Simulation summary

clean (0001) face of Al₂O₃ in the alpha phase, surface Al atom (bonded to 3 O, and to N of the adsorbate; 0.6 Å above the adsorbate-free surface's top heavy atom; one of 2 alike) beside reacted SiMe2(NMe2)2 (split into C4H12NSi (on Al and O) and C2H6N (on Al)), coverage 0.73 × 10¹⁴ cm⁻² by r2SCAN on r2SCAN+rVV10 geometries (remark: other products may be lower) → ground-state Bader charge of Al 2.46 e, Bader charge on Al in the core-hole state, including the charge of the hole 2.91 e, range of initial-state Al 2p3/2 core-level shifts among like atoms (max − min) 0.19 eV